r²SCAN+rVV10+SOC predicts that Ta3Ti2WRu6 [Imm2] (remark: doubtful: it includes the strain energy of another functional's geometry) has an energy of mixing from Ta5WRu6 and Ti5WRu6 in the Immm structure of 31.32 meV/atom.